First-principles data

Task: estimate the HISS result for SrNiAuCd [R3m] (+4.5% biaxial strain in the (11-20) plane).
Answer: minimum optical phonon frequency ω_min at the Γ point (imaginary modes negative) 59.22 cm-1

Q: What does HSEsol+SOC give for YAgZn [P-6m2]?
A: The calculated E_gap is 0.00 eV.

Q: What does vdW-DF-cx give for Cd2Si2PSbAs2 [C2] (remark: doubtful: it includes the strain energy of another functional's geometry)?
A: The formation energy referenced to the C2 phases of Cd2Si2PAs3 and Cd2Si2PSb3 is 6.028 meV per atom.

Task: estimate the r²SCAN result for MgZn4S4Te [R3m] (remark: doubtful).
Answer: lattice thermal conductivity (κ_xx + κ_yy + κ_zz)/3 at 300 K 9.216 W m-1 K-1, κ_L perpendicular to c at 300 K 11.36 W m-1 K-1, c-axis component of the lattice thermal conductivity tensor at 300 K 4.928 W m-1 K-1 and average lattice thermal conductivity of the isotopically pure crystal at 300 K 9.558 W m-1 K-1